DFT results

With r2SCAN, we obtain for In2Ni6N in Fm-3m a G of 55.8 GPa, a Young's modulus of elasticity of 151 GPa, a Poisson's ratio of 0.36, a density of 9.27 g cm⁻³, a bulk modulus of 176 GPa and a universal anisotropy factor AU of 0.73.
Calculations on NiNdO2 in P4/mmm with r²SCAN+U yield a 5d-projected electron count per Nd site in the occupied bands of 1.4, a Nd 5d-band center vs. EF (occupied states) of -4.88 eV, a 3d-projected electron count per Ni site in the occupied bands of 8.6, a Ni 3d-band center vs. EF (occupied states) of -2.85 eV, a 2p-projected electron count per O site in the occupied bands of 5.0 and an O 2p-band center vs. EF (occupied states) of -5.14 eV.